DFT results

Crystal & Symmetry & Theory & E$_{f}$ [eV atom⁻¹] \\
\hline
Hf2Zr2CN & Cmmm & DFT (r2SCAN) & -1.07 \\
Mg$_{2}$CdIr$_{9}$ & Imm2 & MACE-MPA-0 (machine-learned potential) & -0.08 \\
Cs$_{2}$InBiIBr$_{5}$ & P1 & DFT-PBEsol & -1.28 \\
Ga$_{2}$Al$_{3}$PN$_{4}$ & R3m & DFT (r2SCAN) & -0.84 \\